{"compound": "tetragonal (P42/nmc) HfO2 with N on 3.12% of the anion sites and compensating vacancies on 1.56% of the O sites", "system": "clamped to the polar phase's (001) plane at -2% biaxial strain, in its own lowest orientation, Hf32O61N2 cell", "method": "LDA", "remark": "not checked against measurements; the tetragonal cell is distorted, and is tetragonal only on average", "mean high-frequency relative permittivity": 5.29}
{"compound": "polar Pca2₁ phase of Hf0.5Zr0.5O2 with 6.25 cat.% Li and compensating vacancies on 4.69% of O sites", "system": "fully relaxed, single Hf15Zr15Li2O61 SQS", "method": "r²SCAN", "remark": "not checked against measurements; the polar phase is strongly distorted", "mean high-frequency relative permittivity": 4.68}
{"compound": "Sn-doped tetragonal Hf0.5Zr0.5O2 (P42/nmc) with 6.25% of the cation sites substituted", "system": "coherent with the (111) plane of the polar phase at +2% biaxial strain, in its own most stable orientation, one SQS supercell (Hf15Zr15Sn2O64)", "method": "r²SCAN", "remark": "not checked against measurements; the tetragonal cell is distorted, and is tetragonal only on average", "mean high-frequency relative permittivity": 4.79}
{"compound": "Y/Cl co-substituted tetragonal ZrO2 of space group P42/nmc, with Y on 3.12% of cation sites and Cl on 1.56% of anion sites", "system": "fully relaxed, single Zr31YO63Cl SQS", "method": "GGA-PBEsol", "remark": "not checked against measurements; the tetragonal cell is distorted, and is tetragonal only on average; the cell is held, and may deform if free", "mean high-frequency relative permittivity": 5.52}
{"compound": "P42/nmc tetragonal ZrO2, Ca on 6.25% of cation sites, compensating O vacancies on 3.12% of O sites", "system": "coherent with the (001) plane of the polar phase at +2% biaxial strain, in its own most stable orientation, one SQS supercell (Zr30Ca2O62)", "method": "r²SCAN", "remark": "not checked against measurements; the tetragonal cell is distorted, and is tetragonal only on average", "mean high-frequency relative permittivity": 4.90}
{"compound": "Y/H co-substituted tetragonal Hf0.5Zr0.5O2 of space group P42/nmc, with Y on 6.25% of cation sites and H on 3.12% of anion sites", "system": "fully relaxed, single Hf15Zr15Y2O62H2 SQS", "method": "GGA-PBEsol", "remark": "not checked against measurements", "mean high-frequency relative permittivity": 5.36}
{"compound": "P42/nmc tetragonal Hf0.75Zr0.25O2, Ga on 12.5% of cation sites, compensating O vacancies on 3.12% of O sites", "system": "fully relaxed, single Hf21Zr7Ga4O62 SQS", "method": "r²SCAN", "remark": "not checked against measurements; the tetragonal cell is distorted, and is tetragonal only on average", "mean high-frequency relative permittivity": 4.69}
{"compound": "Hf0.5Zr0.5O2:La,W (6.25 and 3.12 cat%, respectively) in the monoclinic P21/c phase", "system": "fully relaxed, single Zr15Hf14La2WO64 SQS", "method": "GGA-PBEsol", "remark": "not checked against measurements", "mean high-frequency relative permittivity": 5.21}
{"compound": "Al/H co-substituted tetragonal HfO2 of space group P42/nmc, with Al on 6.25% of cation sites and H on 3.12% of anion sites", "system": "fully relaxed, single Hf30Al2O62H2 SQS", "method": "r2SCAN+rVV10", "remark": "not checked against measurements; the tetragonal cell is distorted, and is tetragonal only on average; the cell is held, and may deform if free", "mean high-frequency relative permittivity": 4.68}
{"compound": "polar Pca2₁ phase of ZrO2 with 12.5 cat.% Y and compensating vacancies on 3.12% of O sites", "system": "(001) film, -2% epitaxial strain, one Zr28Y4O62 SQS supercell", "method": "r²SCAN", "remark": "not checked against measurements; a more distorted form of the stress-free polar phase is lower", "mean high-frequency relative permittivity": 4.84}
{"compound": "Ho-doped monoclinic HfO2 (P21/c) with Ho on 12.5% of cation sites and charge-compensating vacancies on 3.12% of O sites", "system": "fully relaxed, single Hf28Ho4O62 SQS", "method": "r2SCAN+rVV10", "remark": "not checked against measurements", "mean high-frequency relative permittivity": 4.47}
{"compound": "tetragonal polymorph of Hf0.5Zr0.5O2 (P42/nmc) with 6.25% of its cation sites taken by Mg and 6.25% by W", "system": "fully relaxed, single Hf14Zr14Mg2W2O64 SQS", "method": "r²SCAN", "remark": "not checked against measurements; the tetragonal cell is distorted, and is tetragonal only on average", "mean high-frequency relative permittivity": 4.84}
{"compound": "tetragonal (P42/nmc) Hf0.5Zr0.5O2 with N on 3.12% of the anion sites and compensating vacancies on 1.56% of the O sites", "system": "clamped to the polar phase's (111) plane at -2% biaxial strain, in its own lowest orientation, one quasi-random Hf16Zr16O61N2 cell", "method": "r2SCAN+rVV10", "remark": "not checked against measurements; the tetragonal cell is distorted, and is tetragonal only on average", "mean high-frequency relative permittivity": 5.01}
{"compound": "Si/Sn co-substituted Pca2₁ ZrO2 (Si on 3.12% of cation sites, Sn on 3.12% of cation sites)", "system": "fully relaxed, single Zr30SiSnO64 SQS", "method": "r2SCAN+rVV10", "remark": "not checked against measurements", "mean high-frequency relative permittivity": 4.98}
{"compound": "Zn/Mo co-substituted Pca2₁ ZrO2 (Zn on 6.25% of cation sites, Mo on 6.25% of cation sites)", "system": "fully relaxed, single Zr28Zn2Mo2O64 SQS", "method": "r2SCAN+rVV10", "remark": "not checked against measurements", "mean high-frequency relative permittivity": 5.27}
{"compound": "Y/P co-substituted Pca2₁ HfO2 (Y on 6.25% of cation sites, P on 6.25% of cation sites)", "system": "fully relaxed, single Hf28Y2P2O64 SQS", "method": "r²SCAN", "remark": "not checked against measurements", "mean high-frequency relative permittivity": 4.49}
{"compound": "tetragonal polymorph of HfO2 (P42/nmc) with 3.12% of its cation sites taken by La and 3.12% by V", "system": "fully relaxed, single Hf30LaVO64 SQS", "method": "GGA-PBEsol", "remark": "not checked against measurements; the tetragonal cell is distorted, and is tetragonal only on average", "mean high-frequency relative permittivity": 5.19}
{"compound": "polar orthorhombic (Pca21) HfO2 with Sr on 6.25% of the cation sites and W on 6.25% of the cation sites", "system": "stress-free, one quasi-random Hf28Sr2W2O64 cell", "method": "r2SCAN+rVV10", "remark": "not checked against measurements", "mean high-frequency relative permittivity": 4.83}
{"compound": "tetragonal (P42/nmc) ZrO2 with Ge on 3.12% of the cation sites and Ce on 3.12% of the cation sites", "system": "stress-free, one quasi-random Zr30GeCeO64 cell", "method": "HSE", "remark": "not checked against measurements", "mean high-frequency relative permittivity": 4.75}
{"compound": "P42/nmc tetragonal Hf0.5Zr0.5O2, Sr on 6.25% of cation sites, compensating O vacancies on 3.12% of O sites", "system": "coherent with the (001) plane of the polar phase at +2% biaxial strain, in its own most stable orientation, one SQS supercell (Hf15Zr15Sr2O62)", "method": "r2SCAN+rVV10", "remark": "not checked against measurements; the tetragonal cell is distorted, and is tetragonal only on average", "mean high-frequency relative permittivity": 4.74}
{"compound": "Mg/Nb co-substituted Pca2₁ ZrO2 (Mg on 6.25% of cation sites, Nb on 12.5% of cation sites)", "system": "fully relaxed, single Zr26Nb4Mg2O64 SQS", "method": "r2SCAN+rVV10", "remark": "not checked against measurements", "mean high-frequency relative permittivity": 5.15}
{"compound": "Hf0.5Zr0.5O2:Gd,Ge (P21/c monoclinic), Gd on 6.25% and Ge on 3.12% of cation sites, compensating vacancies on 1.56% of O sites", "system": "fully relaxed, single Zr15Hf14Gd2GeO63 SQS", "method": "r2SCAN+rVV10", "remark": "not checked against measurements", "mean high-frequency relative permittivity": 4.65}
{"compound": "polar Pca2₁ HfO2 with cation-site Sc and anion-site H fractions of 6.25% and 3.12% respectively", "system": "fully relaxed, single Hf30Sc2O62H2 SQS", "method": "r²SCAN", "remark": "not checked against measurements", "mean high-frequency relative permittivity": 4.72}
{"compound": "Ga-doped monoclinic Hf0.25Zr0.75O2 (P21/c) with Ga on 6.25% of cation sites and charge-compensating vacancies on 1.56% of O sites", "system": "fully relaxed, single Zr23Hf7Ga2O63 SQS", "method": "HSE", "remark": "not checked against measurements", "mean high-frequency relative permittivity": 4.39}